DFT results

the filling of voids (a learned potential's choice of filling) gives manganese(III) arsenate (MnAsO4) (space group C2/c) (element: Mg) a number of Mg atoms inserted per formula unit of 0.5.